1. BaSrAl₄O₈ in P1: AM05 E_f -3.00 eV per atom
2. ordered Ba₀.₇₅Sr₀.₂₅C₂ in C2: optB88-vdW (remark: doubtful: it includes the strain energy of another functional's geometry) E_f -0.18 eV per atom
3. Sr₂Ca₄TeSeS₄ in C2: PET-MAD-S 1.6 (machine-learned potential) E_f -2.34 eV per atom
4. MnNi₂Pt₉ in P3̄m1: DFT (PBEsol) E_f -0.14 eV per atom
5. Ti₃Ni₃GeSi₂ in P6̄2m: DFT (r2SCAN) E_f -0.77 eV per atom
6. Nb₄CuGa in I422: hybrid DFT (HSE06) E_f -0.10 eV per atom
7. Cr2MoCo in Fm-3m: MACE-MPA-0 (machine-learned potential) E_f 0.17 eV per atom
8. ZrTiBSe in P6̄m2: DFT-LDA (remark: doubtful: it includes the strain energy of another functional's geometry) E_f -1.06 eV per atom
9. Cd₂Zr₃O₈ in C2/m: SevenNet-0 (machine-learned potential) E_f -2.59 eV per atom
10. Cd₃Sc₃P₃SeS₂ in Cm: hybrid DFT (HSE06) E_f -1.01 eV per atom
11. RbCdClBr₂ in P2₁/m: PET-OMAD-S (machine-learned potential) E_f -1.38 eV per atom
12. Na3Ag3Sb2 in R-3m: DFT-LDA (remark: doubtful: it includes the strain energy of another functional's geometry) E_f -0.22 eV per atom